Computed values

At the TASK level, orthorhombic cesium cyanate in Ima2, orthorhombic shows a TASK-calculated energy separation between the lowest direct gap and the fundamental gap of 0.00 eV.

At the TASK level, trigonal radium calcium oxide Ra2CaO3 in P-3m1, trigonal shows a TASK-calculated energy separation between the lowest direct gap and the fundamental gap of 0.13 eV.

According to TASK, BaTiO3 in Amm2 has a TASK-calculated energy separation between the lowest direct gap and the fundamental gap of 0.46 eV.

According to TASK, monoclinic AgIn(SeO4)2 in C2/m, monoclinic has a TASK-calculated energy separation between the lowest direct gap and the fundamental gap of 0.16 eV.

At the TASK level, trigonal barium magnesium oxide Ba2MgO3 in P-3m1, trigonal shows a TASK-calculated energy separation between the lowest direct gap and the fundamental gap of 0.18 eV.